At the MACE-MPA-0 (machine-learned potential) level, HgCuO (space group P21/m) shows an energy of formation of -0.35 eV/atom.
According to WC, tetragonal Fe3GaTl2 intermetallic (space group P4/mmm) (remark: doubtful) has a net moment of 1.11 μB/atom.
According to MACE-MPA-0 (machine-learned potential), tetragonal Zr2MnIr2CoAl2 (space group P-4m2) has a shear modulus (Hill average) of 66.12 GPa, a Young's modulus (Hill average) of 175.7 GPa, an elastic constant C11 of 279.5 GPa, an elastic constant C12 of 86.51 GPa, an elastic constant C13 of 148.4 GPa and an elastic constant C33 of 209.4 GPa.
According to MACE-MPA-0 (machine-learned potential), orthorhombic FePdB2 (iron palladium boride) (space group Imma) has a bulk modulus of 199 GPa.
At the r²SCAN level, CdAu5Zn2 (space group I4/mmm) shows a volume of 17.1 Å³/atom.
At the PET-OMat-S (machine-learned potential) level, tetragonal RhPdNi2Si2 (rhodium palladium nickel silicide) (space group P4mm) shows an elastic constant C44 of 90.50 GPa, a Poisson's ratio (Hill average) of 0.321, a longitudinal speed of sound in a polycrystal of 6.003 km/s, a transverse speed of sound in a polycrystal of 3.084 km/s and an elastic Debye temperature of 442.3 K.
At the r²SCAN level, Y6ScGaN8 (space group P2/m) shows an energy of formation of -1.75 eV/atom.
At the r²SCAN level, tetragonal Sr2Pd4As3Pb (space group P-4m2) shows a volume of 21.2 Å³/atom.
According to LDA, PbSi6C3Ge4 (space group Imm2) (remark: doubtful: it includes the strain energy of another functional's geometry) has an energy of formation of 0.36 eV/atom.
At the r²SCAN level, LiNbPt2 (space group P4/mmm) shows an elastic constant C13 of 105.8 GPa, an elastic constant C33 of 167.6 GPa, an elastic constant C44 of 101.5 GPa, a Poisson's ratio (Hill average) of 0.273, a longitudinal speed of sound in a polycrystal of 4.225 km/s and a transverse speed of sound in a polycrystal of 2.359 km/s.
According to GGA-PBEsol, tetragonal MgTiRh4Zn2 intermetallic (space group P4/mmm) (ordered P4/mmm structure with 67% unlike-atom pairs) has a volume of 13.7 Å³/atom.
At the HSE level, tetragonal Fe4CoNi15 intermetallic (space group P4/mmm) (-2% axial strain in the [110] direction) shows a net moment of 1.39 μB/atom.
At the GGA-PBEsol level, tetragonal CoNi2Zn intermetallic (space group P4/mmm) shows a lattice constant a of 2.520 Å, a lattice constant c of 6.896 Å, a density of 9.162 g/cm³ and a mean distance to the nearest neighbour of 2.453 Å.
At the GW (G₀W₀@r2SCAN) level, tetragonal NaF5 (sodium fluoride) (space group I41/amd) shows a theoretical smallest direct gap of 2.262 eV and a median energy of the optical transitions of 2.625 eV.
At the HSE12s+SOC level, tetragonal Sr4Au3Sb (strontium gold antimonide) (space group I4/mmm) ((001) biaxial strain, ε = +1%) shows a volume of 30.0 Å³/atom.
According to B3PW91, geikielite (magnesium metatitanate) ([0001] axis strained by -4.5%, remaining dimensions unchanged) has a theoretical smallest direct gap of 5.687 eV. Experiment gives unstrained MgTiO3 (geikielite, R-3) a band gap of 3.7 eV.